Simulation summary

r2SCAN+rVV10 run on Sc4As2S3 in I4/mmm finished: magnetic moment = 0.00 μB per atom
r²SCAN run on Zn2CaO3 in Amm2 finished: magnetic moment = 0.00 μB per atom
r2SCAN+rVV10 run on Ir2CoS5 in C2/c finished: magnetic moment = 0.12 μB per atom
r²SCAN run on Zn2Co3MnMoHf in Pmm2 finished: magnetic moment = 0.17 μB per atom
r2SCAN+rVV10 run on NbCo2As3 in Pnma finished: magnetic moment = 0.00 μB per atom
r²SCAN run on Al2Sr3O6 in I4/mmm finished: magnetic moment = 0.00 μB per atom
r2SCAN+U run on W2O5 in Cm finished: magnetic moment = 0.00 μB per atom
r2SCAN+U run on In2Fe4O9 in R-3c finished: magnetic moment = 0.00 μB per atom